Computed values

r2SCAN run on LiCdSeI (R3m) finished: ΔHf = -1.10 eV/atom